Simulation summary

Task: estimate the DD-PBE0 on HSE06 geometries result for a substitutional Mn dopant in cubic diamond (C) (charge +1, spin 1, about C3v symmetry, nucleus: C with 4 C at 1.53 to 1.55 Å, 3.91 Å from the atom with the most spin, mean of 12 alike).
Answer: A$_{iso}$(¹³C) -0.80 MHz, dipolar ¹³C hyperfine coupling constant T (A∥ = a$_{iso}$ + 2T) -0.15 MHz and atomic spin population (Voronoi partitioning) -0.003 electrons